| compound | symmetry | system | method | remark | E<sub>form</sub> [eV atom⁻¹] |
|---|---|---|---|---|---|
| SrHfP<sub>2</sub> | R-3m | - | SevenNet-l3i5 (machine-learned potential) | - | -1.16 |
| ZrTeSe<sub>5</sub> | Amm2 | - | GGA-PBEsol | - | -0.27 |
| K<sub>4</sub>CoO<sub>3</sub> | Cc | - | PBE+U | - | -1.40 |
| HfTi<sub>2</sub>GeO<sub>8</sub> | Pmm2 | - | GGA-PBE | doubtful: it includes the strain energy of another functional's geometry | -2.77 |
| SbVO<sub>4</sub> | I4<sub>1</sub>md | - | PBE+U | - | -2.23 |
| ordered SnS<sub>1.25</sub>Se<sub>0.75</sub> | Pm | Pm order with 33% unlike pairs | DFT-LDA | doubtful: it includes the strain energy of another functional's geometry | -0.44 |
| Ca2TiGeP4 | #82 | - | GGA-PBEsol | - | -0.63 |
| LiAg<sub>2</sub>Ga | Fm-3m | - | GGA-PBEsol | - | -0.25 |
| Mg<sub>2</sub>SnSe<sub>3</sub> | P-3m1 | - | GGA-PBE | - | -0.93 |
| ordered NiGe<sub>0.25</sub>Si<sub>0.75</sub> | Pm | - | GGA-PBEsol | - | -0.53 |
| BaLaSn2O6 | R32 | - | MACE-MPA-0 (machine-learned potential) | - | -2.40 |
| GaAl<sub>2</sub>AsSb<sub>2</sub> | Cm | - | r²SCAN+SOC | - | -0.34 |
| Ga<sub>2</sub>Se<sub>2</sub>Te | R3m | - | DFT-LDA | - | -0.35 |
| CaCdAsBr | Pmm2 | - | PET-OMAD-S (machine-learned potential) | - | -0.86 |
| SnZnO2 | P21/m | - | r²SCAN+rVV10 | - | -1.38 |
| ordered GaAs<sub>0.25</sub>Sb<sub>0.75</sub> | Amm2 | - | PET-MAD-S 1.6 (machine-learned potential) | - | -0.27 |